[ωB97M-V/C-PCM//B3LYP-D4] aqueous Si-O hydrolysis of low-k OSG (cluster model Si(CH₃)(OH)₂-OSiH₃), 4 further explicit waters, in pure water, associative path (remark: this method missed its lab check): Gibbs free energy of the reactant complex relative to the separated reactants at 25 °C = 15.6 kJ/mol, Gibbs energy change at 25 °C on going from the separated reactants to transition state 1 (Si-O formation accompanied by 2 H transfers) = 106.1 kJ/mol, ΔG_IM relative to the sum of the isolated reactants (adduct intermediate, T = 25 °C) = 106.4 kJ/mol, relative Gibbs energy of TS2 (Si-O cleavage and H transfer, 25 °C, separated reactants = 0) = 107.2 kJ/mol, relative free energy of the product complex (PC) at 25 °C, with the sum of the isolated reactants set to zero = 32.2 kJ/mol
[PBE0-D3(BJ)/SMD//B3LYP-D4] aqueous Si-O scission with OH⁻ as the etching species (SiF₃-OSi(OH)₃ cluster for SiO₂), 4 further explicit waters, etchant at 1 mol/L, associative path (remark: this method missed its lab check): Gibbs free energy of the reactant complex relative to the separated reactants at 25 °C = -33.2 kJ/mol, G(first intermediate, adduct) − G(separated reactants) at 25 °C = -31.2 kJ/mol, G_rel of the 2nd TS (2 H transfers, T = 25 °C, zero at isolated reactants) = -36.0 kJ/mol, ΔG(separated reactants → adduct Int2) at 25 °C = -83.6 kJ/mol, Gibbs free energy of TS3 (Si-O bond formation) relative to the separated reactants at 25 °C = -45.3 kJ/mol, ΔG(separated reactants → adduct IM3) at 25 °C = -50.1 kJ/mol